Relaxed structures from a DFT study of these cases:
- C on O's site with added H near the interface of amorphous HfO2 on amorphous In2O3
- C on O's site near the interface of amorphous HfO2 on amorphous In2O3

They can include metastable forms and reference structures, such as a clean host or a free molecule. Learned potentials proposed many of the starting structures, and made any amorphous part.

A periodic cell (CHHf40In52O157, charge +5), relaxed in r2SCAN:
251
Lattice="11 0 0 0 11 0 0 0 26.2338" pbc="T T T"
O 7.69 3.687 0.009
O 10.868 9.471 0.019
Hf 5.809 5.291 0.279
O 9.54 7.162 0.336
Hf 7.7 8.117 0.26
O 5.775 9.356 0.348
O 4.048 6.24 0.407
O 0.992 0.788 0.539
In 1.911 5.587 0.492
In 9.72 0.156 0.627
O 7.642 0.863 0.729
O 10.733 4.57 0.723
O 2.61 3.599 0.865
O 2.747 9.728 1.058
In 4.041 8.137 1.172
In 0.729 2.76 1.318
In 5.643 0.237 1.439
O 6.707 6.898 1.534
O 3.725 1.276 1.615
O 8.629 9.336 1.736
In 10.856 8.26 1.842
O 9.866 1.892 1.91
In 7.842 2.713 2.004
O 1.76 7.247 1.953
O 5.556 4.435 2.061
In 2.075 0.124 2.432
O 6.04 1.889 2.713
In 4.171 3.008 2.762
In 10.182 5.123 2.844
O 1.218 4.765 2.88
O 8.194 4.58 3.066
O 0.293 9.995 3.095
O 4.391 7.383 3.239
O 1.31 1.917 3.275
In 6.341 5.944 3.307
O 5.623 10.148 3.368
In 7.519 9.213 3.453
O 10.229 7.106 3.592
In 2.399 6.382 3.747
In 10.277 1.437 3.984
O 8.231 1.861 4.058
O 3.505 4.531 4.23
O 7.371 7.427 4.458
O 2.745 10.535 4.492
In 1.547 3.584 4.639
O 10.367 3.551 4.626
In 4.222 9.001 4.606
In 6.312 0.975 4.664
O 4.299 2.078 4.756
In 8.191 3.663 5.113
In 0.922 9.559 5.071
O 7.804 10.404 5.087
O 6.348 5.04 5.185
O 2.385 7.913 5.268
In 9.348 7.303 5.477
O 10.691 0.354 5.706
O 1.313 5.491 5.72
In 4.73 3.839 5.886
In 3.177 0.863 6.118
O 8.985 5.326 6.143
O 6.674 2.599 6.19
O 5.151 0.099 6.396
O 1.799 2.422 6.366
In 6.289 6.799 6.381
O 4.917 8.332 6.437
O 10.566 8.748 6.436
In 9.006 10.283 6.721
H 8.443 5.323 6.991
O 7.962 7.989 6.994
In 10.94 4.675 7.076
In 2.647 6.551 7.059
O 4.605 5.638 7.179
In 0.357 1.425 7.556
O 9.854 2.957 7.572
O 1.953 10.794 7.635
In 6.003 1.493 7.818
O 4.372 2.949 7.889
In 5.741 9.548 7.918
O 10.242 6.377 8.193
O 7.466 10.865 8.152
O 1.776 4.827 8.34
O 7.555 5.177 8.308
O 10.181 10.875 8.45
O 1.812 7.587 8.635
In 0.497 9.161 8.597
In 5.666 4.557 8.824
In 8.384 7.14 8.894
O 4.736 0.057 9.121
O 6.292 7.906 9.113
In 8.693 3.508 9.276
O 1.325 1.926 9.471
O 6.682 2.607 9.481
In 2.862 3.423 9.489
In 2.671 0.219 9.678
In 0.685 6.017 9.685
O 9.616 8.668 9.775
In 8.664 10.857 10
O 10.347 4.442 10.15
O 4.364 4.654 10.297
O 1.506 9.735 10.509
O 9.179 1.918 10.709
In 5.631 1.151 10.845
O 6.68 10.256 10.972
O 3.613 1.622 11.05
O 7.918 6.802 11.066
In 5.79 8.326 11.077
In 0.182 2.816 11.152
O 7.611 4.626 11.316
O 3.941 7.42 11.266
O 2.005 4.057 11.456
O 0.654 6.894 11.595
C 7.664 5.782 11.83
In 9.95 8.316 11.789
In 2.216 8.404 12.022
O 9.12 10.277 11.992
In 3.65 5.476 12.069
O 6.707 1.424 12.548
In 8.194 2.876 12.544
O 0.895 1.608 12.814
In 2.926 2.447 12.911
O 10.135 3.773 12.892
O 6.31 8.462 13.125
O 4.388 3.871 13.197
In 0.06 5.58 13.21
In 7.255 10.429 13.188
O 0.388 9.117 13.256
In 10.423 0.006 13.424
O 3.479 9.377 13.365
O 9.545 7.153 13.474
O 2.858 6.633 13.709
In 7.491 6.673 13.932
O 9.229 1.647 14.015
O 1.41 4.126 14.21
O 7.211 3.671 14.327
O 5.458 6.133 14.324
O 3.686 1.21 14.529
Hf 0.082 2.66 14.646
Hf 4.466 8.035 14.628
O 8.899 9.569 14.621
In 2.352 10.58 14.675
Hf 5.314 4.172 14.954
O 6.906 0.368 15.134
Hf 10.578 8.283 15.134
O 0.52 0.543 15.175
O 0.318 6.371 15.234
Hf 2.252 5.6 15.515
O 1.405 8.9 15.567
Hf 7.939 2.238 15.658
O 9.655 3.67 15.65
O 6.212 8.345 15.706
O 3.471 3.971 15.884
O 8.342 6.366 15.974
O 3.898 9.772 15.998
Hf 4.924 0.608 16.178
O 3.452 7.166 16.246
O 5.902 2.542 16.343
Hf 8.145 10.13 16.493
O 9.169 0.876 16.598
O 0.909 2.503 16.57
O 5.739 5.219 16.782
O 10.109 9.37 16.885
Hf 6.693 7.039 17.082
Hf 9.251 4.855 17.196
Hf 2.342 8.579 17.328
Hf 0.129 0.822 17.426
O 1.758 5.129 17.401
O 8.07 3.257 17.492
O 6.264 10.668 17.459
O 3.65 1.171 17.591
Hf 2.547 3.192 17.66
O 7.965 8.438 17.782
O 1.491 10.406 17.889
O 0.7 7.559 18.044
Hf 6.279 3.919 18.141
O 7.635 5.587 18.43
O 4.381 3.438 18.559
O 10.542 4.564 18.686
O 8.497 10.453 18.809
O 1.492 1.724 18.923
Hf 10.008 8.663 18.893
O 10.072 1.608 19.049
O 5.874 7.745 19.028
O 3.274 9.126 19.058
Hf 6.618 9.689 19.142
Hf 2.941 0.198 19.349
Hf 1.17 5.877 19.314
O 3.096 6.377 19.524
O 2.095 3.943 19.624
O 8.972 7.328 19.946
O 4.995 10.688 19.94
Hf 0.179 3.009 20.103
O 6.066 4.474 20.179
Hf 7.153 6.396 20.34
O 10.489 9.995 20.298
Hf 8.95 0.631 20.45
Hf 3.966 7.786 20.439
Hf 4.061 3.647 20.532
O 0.407 7.527 20.533
O 7.183 1.816 20.585
O 3.662 1.687 20.784
O 0.248 4.943 21.144
O 7.223 10.22 21.079
O 1.936 10.748 21.168
O 8.467 5.119 21.271
O 9.552 2.518 21.379
O 5.488 6.949 21.405
Hf 5.642 0.766 21.573
Hf 0.828 9.136 21.744
Hf 7.442 3.499 21.848
Hf 9.905 6.548 21.845
O 3.18 4.744 21.942
O 1.053 2.488 21.956
O 2.731 8.121 21.967
O 7.832 7.529 22.11
O 5.361 2.828 22.192
O 9.304 0.155 22.42
O 10.006 8.535 22.661
O 4.243 10.907 22.733
Hf 2.462 1.074 22.772
Hf 8.083 9.556 22.915
Hf 1.317 4.43 22.979
O 6.396 4.896 23.046
O 0.739 6.487 23.067
Hf 10.222 1.803 23.312
Hf 6.35 6.901 23.389
O 6.771 0.396 23.516
O 8.201 2.905 23.598
Hf 4.417 4.397 23.573
O 6.163 8.917 23.642
O 0.794 0.579 23.782
O 2.973 2.823 23.751
O 4.45 6.468 23.812
O 1.14 9.016 23.843
O 9.38 6.223 23.942
Hf 2.552 7.292 23.945
O 10.836 3.632 24.124
O 2.479 5.197 24.491
Hf 4.969 10.29 24.546
Hf 10.453 7.854 24.716
O 3.106 0.447 24.824
O 8.584 9.009 24.838
O 3.483 8.877 24.956
O 9.31 1.161 25.051
Hf 7.361 1.756 25.073
In 9.36 4.671 25.321
O 6.915 6.569 25.319
O 5.047 3.778 25.397
Hf 1.725 10.152 25.505
O 5.443 1.04 25.632
O 1.224 7.228 25.588
In 3.575 2.227 25.831

A periodic cell (CHHf40In52O157, charge +5), relaxed in r2SCAN:
251
Lattice="11 0 0 0 11 0 0 0 26.2338" pbc="T T T"
O 7.694 3.716 0.061
O 9.512 7.078 0.246
Hf 7.689 8.097 0.216
Hf 5.811 5.271 0.306
O 5.8 9.343 0.309
In 1.914 5.542 0.437
O 4.043 6.205 0.428
O 0.94 0.774 0.557
In 9.699 0.139 0.702
O 7.621 0.911 0.81
O 10.763 4.57 0.824
O 2.607 3.531 0.915
In 4.029 8.166 1.017
O 2.676 9.709 1.064
In 0.675 2.722 1.337
In 5.686 0.197 1.473
O 6.74 6.874 1.541
O 3.737 1.177 1.599
O 8.617 9.312 1.708
O 1.694 7.212 1.825
In 10.812 8.227 1.798
O 9.807 1.885 2.012
In 7.816 2.742 2.089
O 5.465 4.475 2.15
In 2.016 0.113 2.441
In 4.172 2.933 2.651
O 6.007 1.861 2.86
O 1.335 4.788 2.989
In 10.235 5.125 2.964
O 8.18 4.615 3.13
O 4.376 7.483 3.139
O 0.272 9.957 3.06
O 1.206 1.907 3.288
In 6.37 6.027 3.334
O 5.743 10.132 3.369
O 10.134 7.137 3.506
In 7.632 9.128 3.51
In 2.463 6.53 3.585
In 10.225 1.537 4.129
O 8.207 2.007 4.224
In 4.195 9.108 4.53
O 2.72 10.665 4.519
O 7.515 7.386 4.588
In 6.449 0.917 4.74
O 3.688 2.674 4.666
In 1.599 3.56 4.659
O 10.371 3.659 4.752
O 2.309 8.02 5.131
In 0.855 9.622 5.053
O 7.899 10.374 5.106
In 7.979 3.839 5.219
O 2.946 5.179 5.172
O 6.109 5.15 5.164
In 9.511 7.073 5.594
O 10.583 0.282 5.746
O 0.296 6.027 5.944
In 3.062 1.102 6.137
In 4.574 4.076 6.107
O 6.399 2.707 6.151
O 5.186 8.494 6.203
O 5.028 0.304 6.275
O 1.438 2.424 6.401
O 8.58 5.332 6.51
In 6.404 6.825 6.477
O 10.644 8.717 6.534
In 2.22 6.468 6.671
In 8.937 10.044 6.849
In 10.584 4.436 7.03
O 4.531 5.921 7.266
O 8.108 7.894 7.301
In 0.155 1.278 7.611
O 1.899 10.806 7.636
O 3.963 2.697 7.694
O 9.577 2.714 7.651
In 5.856 1.661 7.848
In 5.597 9.739 7.776
O 7.356 10.888 8.038
O 1.517 4.848 8.074
O 2.122 7.493 8.519
In 0.7 9.167 8.524
O 10.053 10.698 8.617
O 5.778 8.035 8.964
O 4.68 0.181 9.114
O 9.861 5.199 9.073
In 4.103 6.788 9.106
In 8.519 6.896 9.107
In 2.696 3.53 9.229
In 8.502 3.563 9.261
O 1.253 1.935 9.416
O 7.091 5.242 9.498
O 6.885 2.17 9.57
O 10.431 7.838 9.564
In 2.675 0.366 9.656
In 0.755 6.034 9.697
In 8.427 0.253 9.96
O 3.888 4.967 10.083
O 1.599 9.804 10.418
O 9.285 2.153 10.69
H 6.076 4.12 10.832
C 6.733 4.997 10.837
In 5.534 1.207 10.955
O 1.345 4.355 10.971
O 8.079 7.725 11.016
In 5.978 8.418 11.009
O 6.654 10.392 10.956
O 3.549 1.808 11.109
O 3.927 7.63 11.093
In 0.258 2.615 11.202
O 6.061 6.056 11.447
O 7.891 4.762 11.592
O 0.95 6.943 11.62
In 10.048 8.362 11.618
O 9.233 10.377 11.788
In 4.023 5.59 12.036
In 2.243 8.574 11.979
O 6.805 1.455 12.539
In 8.285 2.915 12.589
O 1.03 1.517 12.828
O 10.268 3.716 12.869
In 0.292 5.484 12.973
In 7.598 6.658 12.958
In 3.063 2.461 13.126
O 4.612 3.87 13.126
O 6.236 8.544 13.106
In 7.344 10.446 13.142
O 0.404 9.083 13.187
O 9.621 6.988 13.285
O 3.478 9.3 13.451
In 10.423 10.912 13.463
O 3.636 6.434 13.882
O 9.326 1.622 14.009
O 1.677 3.98 14.039
O 7.345 3.591 14.379
O 3.747 1.105 14.546
O 8.946 9.518 14.502
Hf 0.191 2.627 14.61
O 6.338 6.186 14.566
Hf 4.678 8.151 14.708
In 2.346 10.506 14.754
Hf 5.523 4.237 14.938
O 0.678 6.327 14.873
O 6.968 0.356 15.103
Hf 10.525 8.046 15.093
O 0.555 0.537 15.181
Hf 2.481 5.58 15.492
O 1.329 8.835 15.594
Hf 8.037 2.152 15.698
O 9.778 3.588 15.684
O 6.421 8.549 15.735
O 3.632 3.917 15.84
O 3.963 9.768 16.017
O 9.061 6.482 16.112
Hf 4.989 0.633 16.202
O 5.971 2.566 16.312
O 3.528 7.204 16.268
Hf 8.113 10.004 16.446
O 1.024 2.497 16.532
O 9.23 0.754 16.597
Hf 7.129 6.858 16.566
O 5.798 5.265 16.768
O 10.005 9.124 16.807
Hf 9.416 4.752 17.261
O 1.859 5.111 17.348
Hf 2.338 8.541 17.33
Hf 0.182 0.852 17.414
O 8.137 3.199 17.524
O 6.338 10.755 17.463
O 3.677 1.162 17.587
Hf 2.633 3.171 17.653
O 7.813 8.356 17.794
O 1.487 10.393 17.85
O 0.746 7.491 18.05
Hf 6.345 3.929 18.109
O 7.707 5.601 18.296
O 4.455 3.43 18.55
O 10.672 4.478 18.723
Hf 9.995 8.615 18.848
O 8.567 10.346 18.804
O 1.533 1.712 18.911
O 10.113 1.582 19.057
O 3.22 9.077 19.116
Hf 6.626 9.69 19.123
Hf 1.253 5.848 19.332
O 5.856 7.859 19.34
Hf 2.955 0.167 19.36
O 2.159 3.91 19.622
O 3.179 6.296 19.554
O 9.059 7.238 19.911
O 4.992 10.735 19.89
Hf 0.243 2.957 20.14
O 6.156 4.459 20.125
Hf 7.155 6.416 20.236
O 10.532 9.931 20.274
Hf 8.979 0.591 20.444
Hf 4.106 3.672 20.527
O 0.488 7.454 20.549
Hf 4.043 7.716 20.473
O 7.227 1.802 20.592
O 3.673 1.701 20.774
O 7.222 10.245 21.057
O 0.28 4.894 21.158
O 1.945 10.746 21.183
O 8.455 5.122 21.269
O 9.589 2.489 21.39
Hf 5.635 0.781 21.525
O 5.464 6.662 21.453
Hf 0.857 9.091 21.712
Hf 9.921 6.51 21.811
Hf 7.474 3.49 21.85
O 1.068 2.463 22.012
O 3.175 4.683 21.984
O 7.797 7.558 22.016
O 2.786 8.1 22.003
O 5.383 2.839 22.152
O 9.325 0.125 22.416
O 10.017 8.5 22.622
O 4.269 10.912 22.722
Hf 2.465 1.043 22.796
Hf 8.063 9.534 22.887
Hf 1.308 4.405 23.011
O 0.734 6.452 23.082
O 6.448 4.797 23.175
Hf 6.391 6.824 23.34
Hf 10.206 1.786 23.35
O 6.782 0.339 23.558
O 8.209 2.812 23.589
Hf 4.441 4.361 23.599
O 6.141 8.854 23.604
O 0.799 0.581 23.845
O 3.009 2.775 23.79
O 1.157 9.009 23.818
O 9.332 6.212 23.893
O 4.479 6.42 23.853
Hf 2.581 7.269 23.938
O 10.812 3.633 24.181
O 2.483 5.161 24.519
Hf 5.003 10.273 24.522
Hf 10.455 7.835 24.66
O 3.122 0.382 24.826
O 8.569 8.972 24.799
O 3.494 8.827 25
O 9.296 1.115 25.103
Hf 7.368 1.741 25.096
O 6.873 6.555 25.33
In 9.37 4.773 25.414
O 5.034 3.745 25.455
O 1.21 7.203 25.543
Hf 1.688 10.133 25.496
O 5.457 1.009 25.649
In 3.573 2.17 25.829
O 10.827 9.444 26.226

A periodic cell (CHHf40In52O157, charge +5), relaxed in r2SCAN:
251
Lattice="11 0 0 0 11 0 0 0 26.2338" pbc="T T T"
O 7.694 3.696 0.029
Hf 5.833 5.297 0.331
O 4.097 6.278 0.329
O 9.566 7.157 0.298
Hf 7.749 8.123 0.297
O 5.78 9.375 0.302
O 0.997 0.791 0.526
In 1.967 5.584 0.474
In 9.721 0.149 0.652
O 7.657 0.881 0.74
O 10.761 4.52 0.658
O 2.609 3.608 0.822
O 2.786 9.8 1.014
In 4.057 8.167 1.172
In 0.757 2.734 1.33
In 5.671 0.234 1.476
O 6.751 6.893 1.536
O 3.747 1.316 1.638
O 8.646 9.373 1.719
In 0.044 8.302 1.79
O 9.876 1.865 1.935
O 1.969 7.308 1.854
In 7.87 2.713 2.086
O 5.444 4.513 2.125
In 2.13 0.143 2.478
O 6.057 1.907 2.721
In 10.17 5.094 2.68
O 1.273 4.87 2.845
In 4.168 3.018 2.856
O 8.184 4.608 2.997
O 0.411 9.967 3.123
O 4.505 7.442 3.218
O 1.332 1.965 3.282
In 6.467 5.955 3.336
O 10.374 7.068 3.325
O 5.727 10.123 3.345
In 7.639 9.178 3.516
In 2.606 6.423 3.634
In 10.284 1.472 4.015
O 8.235 1.942 4.15
O 10.309 3.621 4.438
O 3.404 4.571 4.414
O 7.767 7.348 4.424
O 2.852 10.549 4.507
In 6.345 0.995 4.684
In 1.408 3.743 4.685
In 4.36 9.019 4.694
O 4.353 2.123 4.775
O 7.81 10.431 5.098
O 6.369 5.015 5.191
O 2.443 7.862 5.247
In 1.042 9.664 5.174
In 8.281 3.696 5.329
In 10.055 6.944 5.335
O 10.611 0.279 5.678
O 0.794 5.647 5.834
In 4.774 3.854 6.005
In 3.175 0.999 6.155
O 1.568 2.407 6.257
O 6.641 2.611 6.273
O 8.944 5.496 6.285
In 6.936 6.695 6.296
O 5.301 8.078 6.274
O 5.131 10.963 6.319
O 10.659 8.642 6.382
In 8.973 10.09 6.723
In 2.428 6.507 6.969
O 4.284 5.548 7.183
O 7.924 8.249 7.33
O 9.567 2.864 7.37
In 10.677 4.687 7.436
In 0.23 1.344 7.487
O 1.907 10.771 7.465
O 4.057 2.486 7.66
In 5.917 1.399 7.793
In 5.854 9.418 7.769
O 1.71 4.76 8.243
O 7.435 10.856 8.155
O 7.25 5.363 8.408
O 10.185 10.679 8.44
O 10.398 6.702 8.498
In 0.302 8.828 8.635
O 1.946 7.538 8.721
In 5.262 5.876 8.96
In 8.392 7.058 8.994
In 8.352 3.424 9.106
O 4.665 10.831 9.132
O 5.908 7.844 9.189
In 2.942 3.351 9.26
O 1.288 1.881 9.359
In 2.579 0.093 9.502
O 6.608 2.361 9.49
O 10.242 4.314 9.653
In 0.886 5.887 9.834
O 9.338 8.672 9.987
In 8.62 10.803 9.974
O 4.397 4.583 10.23
O 1.355 9.706 10.526
O 9.165 1.838 10.633
In 5.552 1.053 10.752
O 3.536 1.605 10.934
In 0.13 2.828 10.928
O 7.253 6.633 11.039
O 6.68 10.218 10.995
O 1.822 4.311 11.118
O 7.736 4.468 11.167
O 3.856 7.333 11.216
In 5.636 8.412 11.168
C 7.182 5.502 11.603
O 0.569 6.897 11.682
In 9.869 8.297 11.926
In 3.527 5.376 11.994
In 2.142 8.368 11.965
O 9.07 10.29 12.13
In 8.203 2.743 12.438
O 6.563 1.453 12.51
H 6.58 5.429 12.516
O 0.966 1.666 12.7
O 10.136 3.688 12.688
In 3.045 2.237 12.867
O 9.12 6.792 13.113
In 10.62 0.053 13.215
O 4.305 3.837 13.173
In 10.831 5.53 13.227
O 6.165 8.653 13.22
In 7.188 10.55 13.156
O 3.356 9.291 13.348
O 0.249 9.018 13.439
O 2.989 6.552 13.737
O 9.279 1.592 13.953
O 1.341 4.149 14.147
O 7.204 3.614 14.215
O 5.639 6.15 14.199
In 7.519 7.285 14.307
O 3.755 1.125 14.492
Hf 0.109 2.62 14.6
Hf 4.408 7.97 14.638
In 2.41 10.512 14.768
Hf 5.364 4.237 14.879
O 8.77 9.126 14.869
O 6.998 0.365 15.127
O 0.57 0.487 15.063
O 0.286 6.437 15.102
Hf 2.216 5.571 15.442
Hf 10.669 8.33 15.399
O 9.687 3.705 15.55
Hf 7.968 2.267 15.58
O 3.499 4.013 15.849
O 6.174 8.159 15.789
O 1.496 8.905 15.761
O 4.044 9.736 15.916
O 8.503 6.424 16.13
Hf 4.969 0.602 16.163
O 5.926 2.553 16.282
O 3.404 7.128 16.257
O 0.942 2.416 16.51
O 9.234 0.955 16.551
Hf 8.192 10.216 16.566
O 5.815 5.234 16.739
O 10.22 9.666 17.031
Hf 9.287 4.821 17.173
O 1.627 5.082 17.304
Hf 6.796 7.015 17.254
O 8.082 3.248 17.424
O 6.28 10.641 17.425
Hf 0.162 0.735 17.45
O 3.647 1.157 17.519
Hf 2.383 8.415 17.542
Hf 2.549 3.209 17.604
O 8.07 8.491 17.794
O 0.489 7.515 17.903
O 1.559 10.321 18.041
Hf 6.291 3.899 18.101
O 4.389 3.414 18.531
O 7.666 5.522 18.485
O 10.52 4.51 18.695
O 8.42 10.555 18.827
O 1.554 1.761 18.899
Hf 9.989 8.675 18.942
O 10.141 1.558 19.056
O 2.882 6.752 19.111
O 5.951 7.744 19.055
O 3.54 9.216 19.055
Hf 6.59 9.743 19.177
Hf 1.064 5.857 19.251
Hf 3.005 0.243 19.353
O 2.138 4.041 19.562
O 5.089 10.911 19.89
O 8.941 7.329 19.973
Hf 0.222 2.99 20.103
O 6.052 4.466 20.154
O 10.444 10.015 20.338
Hf 7.145 6.37 20.414
Hf 3.927 7.764 20.415
Hf 8.962 0.658 20.48
Hf 4.093 3.629 20.523
O 0.394 7.575 20.455
O 7.222 1.85 20.626
O 3.634 1.715 20.835
O 0.27 4.963 21.097
O 7.22 10.228 21.105
O 1.951 10.746 21.145
O 8.504 5.104 21.28
O 9.602 2.516 21.38
O 5.444 6.967 21.382
Hf 5.684 0.805 21.634
Hf 0.82 9.162 21.743
O 1.106 2.515 21.919
Hf 7.468 3.512 21.883
O 3.232 4.824 21.856
Hf 9.908 6.554 21.852
O 2.705 8.117 21.907
O 7.812 7.514 22.132
O 5.386 2.847 22.204
O 9.302 0.174 22.451
O 9.996 8.538 22.646
O 4.262 10.904 22.719
Hf 2.505 1.097 22.755
Hf 1.348 4.445 22.939
Hf 8.088 9.571 22.933
O 6.397 4.957 22.979
O 0.763 6.509 23.008
Hf 10.242 1.809 23.338
Hf 6.33 6.945 23.431
O 6.787 0.434 23.538
O 8.23 2.953 23.63
Hf 4.424 4.439 23.562
O 6.161 8.959 23.616
O 2.995 2.871 23.693
O 0.821 0.601 23.76
O 4.432 6.513 23.768
O 1.137 9.034 23.829
O 9.407 6.219 23.92
Hf 2.542 7.319 23.94
O 10.864 3.662 24.069
O 2.501 5.216 24.443
Hf 4.985 10.308 24.578
Hf 10.452 7.862 24.716
O 3.136 0.508 24.8
O 8.587 9.014 24.838
O 3.472 8.919 24.913
O 9.336 1.193 25.073
Hf 7.374 1.795 25.129
In 9.358 4.659 25.291
O 6.915 6.577 25.319
O 5.084 3.814 25.367
Hf 1.741 10.218 25.49
O 1.215 7.195 25.564
O 5.463 1.064 25.656
In 3.629 2.256 25.85
O 10.895 9.477 26.228

A periodic cell (CHHf40In52O157, charge +5), relaxed in r2SCAN:
251
Lattice="11 0 0 0 11 0 0 0 26.2338" pbc="T T T"
O 10.868 9.499 0.039
Hf 5.697 5.388 0.306
O 9.52 7.178 0.319
Hf 7.702 8.142 0.292
O 5.774 9.417 0.326
O 10.996 4.529 0.434
O 3.966 6.315 0.436
O 1.029 0.853 0.542
In 1.843 5.617 0.48
In 9.794 0.218 0.649
O 7.698 0.861 0.764
O 2.729 3.647 0.978
O 2.712 9.723 1.068
In 4.101 8.212 1.225
In 0.751 2.863 1.412
In 5.692 0.282 1.457
O 3.775 1.27 1.639
O 6.588 7.015 1.592
O 8.626 9.293 1.789
In 10.77 8.268 1.911
O 9.897 1.903 1.971
In 7.917 2.747 2.05
O 5.668 4.453 2.05
O 1.602 7.201 1.964
In 2.094 0.146 2.441
O 6.096 1.925 2.747
In 4.229 3.056 2.747
O 8.457 4.643 2.751
O 1.102 4.686 2.914
O 0.23 10.114 3.095
O 4.197 7.559 3.241
O 1.332 1.893 3.29
In 6.789 5.767 3.253
O 5.609 10.184 3.374
In 7.473 9.183 3.485
In 10.231 5.194 3.587
In 2.386 6.402 3.718
O 10.348 7.34 3.84
In 10.283 1.379 4.008
O 8.244 1.983 4.185
O 3.547 4.569 4.209
O 7.442 7.384 4.443
In 1.706 3.494 4.622
In 4.128 9.107 4.632
O 2.644 10.61 4.581
In 6.288 0.99 4.685
O 4.239 2.112 4.768
O 10.54 3.335 4.882
In 0.822 9.545 5.046
O 7.773 10.424 5.082
O 6.415 4.924 5.175
O 2.288 7.965 5.296
In 8.276 3.482 5.616
O 9.21 5.304 5.551
O 1.321 5.471 5.593
O 10.589 0.339 5.784
In 9.46 7.292 5.78
In 4.758 3.824 5.949
In 3.126 0.953 6.237
In 6.313 6.766 6.152
O 6.577 2.506 6.316
O 5.049 0.044 6.392
O 1.658 2.443 6.448
O 4.927 8.266 6.352
O 10.569 8.856 6.608
In 8.911 10.278 6.766
In 10.916 4.521 6.872
In 2.472 6.594 6.973
O 4.449 5.677 7.094
O 7.861 7.972 7.062
O 9.57 2.954 7.523
In 0.222 1.403 7.593
O 4.099 2.627 7.745
O 1.838 10.817 7.745
O 10.171 6.274 7.808
In 5.852 1.429 7.914
In 5.626 9.494 7.851
O 7.342 10.726 8.121
O 1.657 4.871 8.291
O 7.291 5.196 8.41
O 1.758 7.618 8.639
In 0.467 9.24 8.628
O 10.027 10.874 8.596
In 8.401 6.945 8.808
In 5.351 5.834 8.989
O 6.013 7.828 9.116
O 4.633 10.905 9.205
In 2.872 3.469 9.299
In 8.483 3.573 9.274
O 1.262 2.003 9.443
In 0.475 6.148 9.54
O 6.918 2.039 9.591
In 2.579 0.261 9.731
O 9.847 8.111 9.772
In 8.423 0.21 9.981
O 10.187 4.589 10.086
O 4.444 4.576 10.22
O 1.39 9.774 10.618
O 9.27 2.029 10.754
In 5.532 1.06 10.928
O 7.281 6.619 10.973
O 6.694 10.234 10.99
O 3.568 1.588 11.087
In 0.192 2.982 11.065
O 3.944 7.344 11.132
In 5.728 8.4 11.15
O 7.576 4.429 11.229
O 2.065 4.027 11.37
C 7.178 5.545 11.636
O 0.716 6.83 11.618
In 9.982 8.29 11.803
O 9.148 10.264 11.915
In 3.582 5.422 11.986
In 2.213 8.332 11.959
In 8.25 2.814 12.546
O 6.718 1.402 12.558
H 6.647 5.579 12.597
O 0.938 1.678 12.724
In 2.949 2.49 12.91
O 10.16 3.734 12.871
In 10.636 0.062 13.13
O 9.188 6.852 13.058
O 4.437 3.919 13.171
In 10.913 5.587 13.196
O 6.243 8.643 13.192
In 7.34 10.499 13.199
O 3.416 9.311 13.303
O 0.292 9.038 13.368
O 3.035 6.596 13.714
O 9.288 1.547 13.97
O 1.405 4.126 14.183
O 7.255 3.644 14.278
O 5.705 6.198 14.26
In 7.597 7.299 14.304
O 3.72 1.241 14.485
Hf 0.112 2.606 14.625
Hf 4.468 8.027 14.643
In 2.448 10.572 14.693
O 8.791 9.207 14.772
Hf 5.409 4.271 14.906
O 0.555 0.451 15.04
O 7.003 0.368 15.144
O 0.342 6.498 15.066
Hf 10.73 8.405 15.322
Hf 2.261 5.595 15.446
Hf 7.979 2.25 15.632
O 9.7 3.656 15.623
O 1.55 8.951 15.74
O 6.255 8.243 15.784
O 4.121 9.795 15.807
O 3.537 4.041 15.854
Hf 4.973 0.646 16.137
O 8.49 6.407 16.113
O 5.943 2.574 16.294
O 3.442 7.173 16.252
O 0.979 2.386 16.508
O 9.232 0.929 16.575
Hf 8.177 10.196 16.564
O 5.8 5.25 16.784
O 10.217 9.63 16.991
Hf 9.276 4.82 17.196
Hf 6.783 7.024 17.238
O 1.649 5.093 17.289
Hf 0.172 0.722 17.444
O 6.279 10.677 17.44
O 3.648 1.143 17.517
O 8.081 3.239 17.476
Hf 2.563 3.211 17.6
Hf 2.356 8.406 17.554
O 8.074 8.476 17.793
O 0.506 7.51 17.92
Hf 6.293 3.907 18.131
O 1.533 10.302 18.066
O 4.397 3.393 18.539
O 7.673 5.544 18.491
O 10.538 4.513 18.685
O 8.435 10.532 18.818
O 1.566 1.761 18.896
Hf 9.988 8.68 18.939
O 10.156 1.545 19.042
O 3.534 9.21 19.029
O 2.891 6.748 19.13
O 5.947 7.75 19.056
Hf 6.587 9.748 19.172
Hf 1.069 5.863 19.266
Hf 3.002 0.241 19.356
O 2.147 4.044 19.554
O 5.069 10.871 19.918
O 8.944 7.345 19.982
Hf 0.23 2.986 20.092
O 6.046 4.483 20.163
O 10.443 10.018 20.338
Hf 7.15 6.392 20.415
Hf 3.936 7.779 20.418
Hf 8.96 0.658 20.466
Hf 4.084 3.625 20.527
O 0.393 7.58 20.463
O 7.202 1.847 20.6
O 3.636 1.71 20.829
O 0.271 4.973 21.086
O 7.219 10.229 21.095
O 1.95 10.748 21.147
O 9.601 2.517 21.337
O 8.498 5.122 21.293
O 5.441 6.967 21.401
Hf 5.678 0.803 21.637
Hf 0.816 9.169 21.745
O 1.119 2.522 21.902
Hf 7.45 3.515 21.857
O 3.233 4.826 21.864
Hf 9.905 6.568 21.876
O 2.715 8.124 21.912
O 7.808 7.53 22.135
O 5.372 2.848 22.201
O 9.285 0.18 22.434
O 9.99 8.559 22.663
O 4.245 10.921 22.731
Hf 2.485 1.1 22.77
Hf 1.331 4.462 22.934
Hf 8.064 9.588 22.937
O 6.395 4.943 23.002
O 0.756 6.525 23.006
Hf 10.223 1.825 23.314
Hf 6.343 6.931 23.438
O 6.766 0.395 23.529
O 8.189 2.849 23.548
Hf 4.412 4.433 23.566
O 6.141 8.939 23.639
O 2.983 2.867 23.724
O 0.807 0.624 23.762
O 4.45 6.5 23.845
O 1.14 9.069 23.822
O 10.785 3.704 23.956
O 9.39 6.271 23.951
Hf 2.543 7.333 23.95
O 2.479 5.229 24.445
Hf 4.982 10.336 24.57
Hf 10.44 7.914 24.734
O 3.124 0.498 24.84
O 3.479 8.931 24.932
O 8.557 9.041 24.855
O 9.354 1.194 25.061
Hf 7.405 1.803 25.128
O 5.039 3.855 25.397
In 9.422 4.726 25.361
O 6.895 6.585 25.361
O 1.227 7.284 25.546
Hf 1.734 10.187 25.523
O 5.476 1.105 25.646
In 3.581 2.266 25.872
O 7.781 3.633 26.189
